Computed values

single hafnium atom on the (110) face of copper by r²SCAN+rVV10 (remark: this method missed its lab check on barriers; the adatom is metastable, as it's lower once it enters or rearranges the surface; the adatom is partly embedded, or the surface buckles under it) => lowest hopping diffusion barrier 0.201 eV, surface migration energy by the hopping mechanism, second easiest direction 2.238 eV, exchange-mechanism migration barrier of the adatom at the surface 0.039 eV
single hydrogen atom on the (110) face of rhodium by DFT (PBEsol) (remark: the same calculation in r2SCAN+rVV10 missed its lab check on barriers) => lowest hopping diffusion barrier 0.130 eV